PBEsol gives Al6N3As2P [P31m] a calculated VBM–CBM gap of 0.00 eV.
PET-OMAD-S (machine-learned potential) predicts that MgBe3 [#187] has a bulk modulus of 75 GPa.
PBE predicts that a lead atom occupying a titanium lattice site (Pb(Ti)) in a sheet of Ti2Cl3Br3 (on 1 of 8 sublattice sites) has a unit-cell edge length a of 6.526 angstrom, a thickness between the outermost atoms of 3.134 angstrom, an average distance from the dopant site to its 6 nearest neighbors of 2.923 angstrom and a relative change in area per atom of 5.555 %.
MACE-MPA-0 (machine-learned potential) gives CoRhFe2 [#63] a minimum optical phonon frequency ω_min at the Γ point (imaginary modes negative) of 117.6 cm-1.
PBE predicts that the (11-20) surface of Mg2AsI [R3m] (8.9 Å film) has a surface energy per unit area of 0.25 J m-2.
LDA predicts that a (010) film of CoFe (about 12 Å thick ({110} on the underlying cubic axes), with Mo for the outermost Fe) has a DOS near E_F (about ±0.2 eV) of 1.372 states/eV per atom, a spin polarization near the Fermi level of -38.22 % and a maximum site-projected spin moment of 2.475 Bohr magnetons.
PBE predicts that a neutral silicon-site vacancy (V(Si)) in Si4GeC3 [#215] (supercell of 32 atoms) has a DOS near E_F (about ±0.4 eV) of 0.134 states/eV per atom.
r2SCAN predicts that the (111) surface plane of Th3Na [#221] (d_slab = 11.4 Å) (remark: doubtful) has a DOS near E_F (about ±0.2 eV) of 1.271 states/eV per atom.